According to PBEsol, orthorhombic DyCoSn [Pnma] has a mass per unit volume of 9.73 g/cm^3, a decomposition energy ΔE_d (compound minus competing phases) of -3 meV atom⁻¹ and a density of states at the Fermi level of 0.71 per eV per atom.
According to r2SCAN, DyCu3Mn4O12 [Im-3] has a mass per unit volume of 6.72 g/cm^3, a decomposition energy ΔE_d (compound minus competing phases) of 3 meV atom⁻¹ and a density of states at the Fermi level of 0.20 per eV per atom.
According to r2SCAN, α-KGW has a mass per unit volume of 7.14 g/cm^3, a decomposition energy ΔE_d (compound minus competing phases) of -43 meV atom⁻¹ and a crystal binding energy relative to isolated atoms of 6.38 eV per atom. As measured, it has a density of 7.3 g/cm³ (monoclinic).
According to r2SCAN+rVV10, Sc5Ga3 [Pbam] (no spin) has a mass per unit volume of 4.45 g/cm^3, a crystal binding energy relative to isolated atoms of 4.34 eV per atom and a density of states at the Fermi level of 0.677 per eV per atom.
At the HSE06 level, cubic RaCd15O16 [Im-3m] shows a mass per unit volume of 8.26 g/cm^3 and a decomposition energy ΔE_d (compound minus competing phases) of 47 meV atom⁻¹.
At the r2SCAN level, monoclinic Sc5O2 [C2/c] shows a mass per unit volume of 3.64 g/cm^3, a decomposition energy ΔE_d (compound minus competing phases) of 47 meV atom⁻¹, a crystal binding energy relative to isolated atoms of 5.48 eV per atom and a density of states at the Fermi level of 0.17 per eV per atom.
At the r2SCAN level, monoclinic Sc6As5Se [C2/m] shows a mass per unit volume of 4.89 g/cm^3, a decomposition energy ΔE_d (compound minus competing phases) of -4 meV atom⁻¹, a crystal binding energy relative to isolated atoms of 5.09 eV per atom and a density of states at the Fermi level of 0.19 per eV per atom.
According to r2SCAN, tetragonal Ca3HoPd4 [P4/mmm] has a mass per unit volume of 6.88 g/cm^3, a decomposition energy ΔE_d (compound minus competing phases) of 1 meV atom⁻¹ and a density of states at the Fermi level of 0.34 per eV per atom.
According to r2SCAN, hexagonal Au10In3 [P63/m] has a mass per unit volume of 16.18 g/cm^3, a decomposition energy ΔE_d (compound minus competing phases) of -2 meV atom⁻¹, a crystal binding energy relative to isolated atoms of 3.32 eV per atom and a density of states at the Fermi level of 0.29 per eV per atom.
At the r2SCAN level, ZrGeSi [Cmcm] shows a mass per unit volume of 6.07 g/cm^3, a decomposition energy ΔE_d (compound minus competing phases) of 6 meV atom⁻¹, a crystal binding energy relative to isolated atoms of 5.39 eV per atom and a density of states at the Fermi level of 0.20 per eV per atom.
According to r2SCAN, triclinic Y24Al7RuO48 [P1] has a mass per unit volume of 5.05 g/cm^3 and a crystal binding energy relative to isolated atoms of 6.98 eV per atom.
At the r2SCAN level, orthorhombic WRu2 [Cmcm] shows a mass per unit volume of 14.94 g/cm^3, a decomposition energy ΔE_d (compound minus competing phases) of 102 meV atom⁻¹, a crystal binding energy relative to isolated atoms of 6.80 eV per atom and a density of states at the Fermi level of 0.94 per eV per atom.
According to r2SCAN+rVV10, triclinic Hg8Cd3RuTe12 [P1] has a mass per unit volume of 7.28 g/cm^3, a decomposition energy ΔE_d (compound minus competing phases) of 105 meV atom⁻¹, a crystal binding energy relative to isolated atoms of 2.11 eV per atom and a density of states at the Fermi level of 0.06 per eV per atom.
According to PBEsol, orthorhombic TiAs2 (titanium diarsenide) [Pnnm] has a mass per unit volume of 6.57 g/cm^3, a decomposition energy ΔE_d (compound minus competing phases) of -56 meV atom⁻¹ and a density of states at the Fermi level of 0.21 per eV per atom.
At the r2SCAN level, orthorhombic Ho8Ni16Al40C [Fmmm] (spin-restricted) shows a mass per unit volume of 5.39 g/cm^3 and a density of states at the Fermi level of 0.302 per eV per atom.
At the r2SCAN+U level, ZnFeGe2O6 [C2/c] shows a mass per unit volume of 5.32 g/cm^3 and a decomposition energy ΔE_d (compound minus competing phases) of 26 meV atom⁻¹.